{"formula": "Cl-terminated Si(100)-(2×1), one Cl per surface dimer atom", "case": "reaction Ru(PhEt)(Et-chd) → Ru(PhEt)* + Et-chd (Ru(PhEt)(Et-chd) = (1-ethyl-1,4-cyclohexadiene)(ethylbenzene)ruthenium), in-plane cell area 1.18 nm²", "xc": "HSE06-D3(BJ)//r2SCAN+rVV10", "remark": "r2SCAN+rVV10 missed its lab check on barriers; a lower path may exist; a spin crossing wasn't calculated; an electron probably moves on adsorption; crowded by its periodic images; its electronic state is in doubt", "activation barrier (from the adsorbed state) [eV]": 1.66}
{"formula": "Cu(100) (clean surface)", "case": "reaction [C4H9S]* + Hf(NMe2)4 → NMe2* + [C4H9S]Hf(NMe2)3* (Hf(NMe2)4 = tetrakis(dimethylamido)hafnium) at a full inhibitor layer of butanethiol (bound by BuSH → C4H9S* + ½ H2; 5.9 per nm²), in-plane cell area 1.01 nm²", "xc": "rev-vdW-DF2//r2SCAN+rVV10", "remark": "not checked against measurements; a higher saddle may lie on the way; a surface atom is drawn up, over an unknown barrier; an inhibitor lifts off the surface, over an unknown barrier; from a constrained structure, not a true saddle; includes a rearrangement of the surface; the top may be a constrained point on the way into the layer", "transition-state energy (relative to the separated reactants) [eV]": 1.88}
{"formula": "TiN(111), with a full layer of O in the places of the next N, and H on one O in three, carrying the product of O-H* + CoCp2 → O-Co(C5H5)* + CpH", "case": "reaction Co(C5H5)* + H2 → CoH(C5H5)* + H* (with that H on an atom that held the fragment), lateral cell area 0.93 nm², under 10 Pa of gas", "xc": "transition-state theory on rev-vdW-DF2//r2SCAN+rVV10", "remark": "not checked against measurements; the precursor's own reaction is doubtful; the reference surface isn't in its lowest form; with estimated vibrations", "log10 of the rate constant of the reaction from the adsorbed state in s⁻¹ (250 °C)": 4.2}
{"formula": "a-Si3N4 with 4.3 NH2/nm² and 4.3 NH/nm²", "case": "reaction [C6H5O]* + Hf(NMe2)4 → NMe2* + [C6H5O]Hf(NMe2)3 (Hf(NMe2)4 = tetrakis(dimethylamido)hafnium) at a full inhibitor layer of phenol (bound by phenol → C6H5O* + H*; 1.7 per nm²), in-plane cell area 1.16 nm²", "xc": "ωB97M-V//r2SCAN+rVV10", "remark": "not checked against measurements; from a constrained structure, not a true saddle; its edge-sharing tetrahedra may be unusually reactive; one patch of a glass that a learned potential made; the slab has a lower form", "transition-state energy (relative to the separated reactants) [eV]": 0.58, "activation barrier (from the adsorbed state) [eV]": 1.82}
{"formula": "W(110) (clean surface)", "case": "reaction [C4H9S]* + SiH2I2 → I* + [C4H9S]SiH2I* at a full inhibitor layer of butanethiol (bound by BuSH → C4H9S* + ½ H2; 6.1 per nm²), less one molecule per cell,, in-plane cell area 1.48 nm²", "xc": "r2SCAN+rVV10", "remark": "not checked against measurements; the reference layer relaxed to a lower form; the top may be a constrained point on the way into the layer", "transition-state energy (relative to the separated reactants) [eV]": -0.45}
{"formula": "Ru(0001) (clean surface)", "case": "reaction Ru(EtCp)2 → C14H17Ru* + H* (by C-H scission; Ru(EtCp)2 = bis(ethylcyclopentadienyl)ruthenium) at a full inhibitor layer of benzoic acid (bound by PhCOOH → C7H5O2* + ½ H2; 1.9 per nm²), less one molecule per cell,, in-plane cell area 1.57 nm²", "xc": "optB88-vdW//r2SCAN+rVV10", "remark": "not checked against measurements; an unconfirmed saddle; the inhibitors move aside, over an unknown barrier", "transition-state energy (relative to the separated reactants) [eV]": -1.07, "activation barrier (from the adsorbed state) [eV]": 1.10, "shift of the transition-state energy by the inhibitor (inhibited less uninhibited surface, each at its best site) [eV]": 0.61}
{"formula": "SiO2(101) (α-cristobalite, NH2 coverage 4.9 nm⁻²)", "case": "MoOCl4 adsorbed, lateral cell area 1.63 nm², under 10 Pa of gas", "xc": "transition-state theory on r2SCAN+rVV10", "remark": "not checked against measurements; the slab has a lower form; the surface is metastable, as it has a lower form", "log10 of the equilibrium fractional coverage by the intact molecule, ignoring reactions (250 °C)": -2.3}
{"formula": "amorphous MoO3, OH coverage 4.1 nm⁻² (native MoOx model)", "case": "reaction [C5H5N]* + Ru(tmm)(CO)3 → [C5H5N]Ru(tmm)(CO)2* + CO (Ru(tmm)(CO)3 = tricarbonyl(trimethylenemethane)ruthenium) at a full inhibitor layer of pyridine (bound by pyridine → C5H4N* + H*; 2.0 per nm²), in-plane cell area 1.46 nm²", "xc": "rev-vdW-DF2//r2SCAN+rVV10", "remark": "not checked against measurements; one patch of a glass that a learned potential made", "reaction energy (from the separated reactants to the separated products) [eV]": 1.44}
{"formula": "HfO2 (amorphous, 6.7 surface F per nm²)", "case": "tricarbonyl(trimethylenemethane)ruthenium adsorbed on a full inhibitor layer of aniline (bound by aniline → aniline*; 3.3 per nm²), in-plane cell area 1.19 nm²", "xc": "ωB97M-V//r2SCAN+rVV10", "remark": "not checked against measurements; one patch of a glass that a learned potential made; the slab has a lower form", "molecular adsorption energy (negative if bound) [eV]": -0.69}
{"formula": "H-terminated Ge(100)-(2×1), one H per surface dimer atom", "case": "reaction Ge-H* + MoCl5 → Ge-Cl* + MoHCl4, in-plane cell area 1.28 nm²", "xc": "rev-vdW-DF2//r2SCAN+rVV10", "remark": "r2SCAN+rVV10 missed its lab check on barriers; a lower path may exist; an electron probably moves on adsorption", "activation barrier (from the adsorbed state) [eV]": 0.62}
{"formula": "clean c-TaN(100), distorted", "case": "reaction Ta(NMe2)5 → Ta(NMe2)4* + NMe2* (Ta(NMe2)5 = pentakis(dimethylamido)tantalum) at a full inhibitor layer of bis(dimethylamino)dimethylsilane (bound by SiMe2(NMe2)2 → SiC4H12N* + C2H6N*; 1.3 per nm²), in-plane cell area 1.54 nm²", "xc": "r2SCAN+rVV10", "remark": "not checked against measurements; from a constrained structure, not a true saddle; its electronic state is in doubt; the ideal slab's distortion is peculiar to this cell", "transition-state energy (relative to the separated reactants) [eV]": 0.50, "activation barrier (from the adsorbed state) [eV]": 1.40, "shift of the transition-state energy by the inhibitor (inhibited less uninhibited surface, each at its best site) [eV]": 3.23}
{"formula": "amorphous Al2O3 surface with an OH density of 7.2 nm⁻²", "case": "reaction [C2H3O2]* + Mo(PhEt)2 → [C2H3O2]Mo(PhEt)* + PhEt (Mo(PhEt)2 = bis(ethylbenzene)molybdenum) at a full inhibitor layer of acetic acid (bound by AcOH + OH* → C2H3O2* + H2O; 5.4 per nm²), less one molecule per cell,, lateral cell area 1.11 nm², under 10 Pa of gas", "xc": "transition-state theory on optB88-vdW//r2SCAN+rVV10", "remark": "not checked against measurements; a higher saddle may lie on the way; an unconfirmed saddle; one patch of a glass that a learned potential made; the reference layer relaxed to a lower form; the slab has a lower form; with estimated vibrations", "log10 of the net rate per site in s⁻¹, ignoring competing reactions (150 °C)": -8.1, "log10 of the net rate per site in s⁻¹, ignoring competing reactions (250 °C)": -6.8}
{"formula": "monoclinic ZrO2(-111), hydroxylated (4.5 bridging OH per nm²)", "case": "reaction [C2H5O]* + Ru(tmm)(CO)3 → [C2H5O]Ru(tmm)(CO)2* + CO (Ru(tmm)(CO)3 = tricarbonyl(trimethylenemethane)ruthenium) at a full inhibitor layer of ethanol (bound by EtOH + OH* → C2H5O* + H2O; 4.5 per nm²), in-plane cell area 1.33 nm²", "xc": "HSE06-D3(BJ)//r2SCAN+rVV10", "remark": "not checked against measurements; an unconfirmed saddle", "transition-state energy (relative to the separated reactants) [eV]": 1.69, "activation barrier (from the adsorbed state) [eV]": 2.26}
{"formula": "AlN(0001), with NH2 on three in four of the top Al atoms and NH3 on the rest, carrying the product of Mo(PhEt)2 → Mo(PhEt)* + PhEt", "case": "reaction Mo(PhEt)* + H2 → MoH(PhEt·H)*, 1.00 nm² cell, gas at 10 Pa", "xc": "transition-state theory on optB88-vdW//r2SCAN+rVV10", "remark": "not checked against measurements; a higher saddle may lie on the way; a lower path may exist; its electronic state is in doubt; the adsorbed and transition states count from slightly different forms of the surface; the polar slab has an unscreened field; the precursor's own reaction is doubtful; the reference surface relaxed to a lower form; with estimated vibrations", "log10 of the rate constant of the reaction from the adsorbed state in s⁻¹ (250 °C)": 2.6}
{"formula": "clean (010) surface of orthorhombic NiSi (Pnma, b < a and b < c)", "case": "reaction C5H14NSi* → CH2* + C4H12NSi* at a full inhibitor layer of (dimethylamino)trimethylsilane (bound by SiMe3(NMe2) → SiC5H14N* + ½ H2; 0.9 per nm²), in-plane cell area 1.13 nm²", "xc": "rev-vdW-DF2//r2SCAN+rVV10", "remark": "r2SCAN+rVV10 missed its lab check on layers' densities and losses; the slab has a lower form", "activation barrier [eV]": 1.86}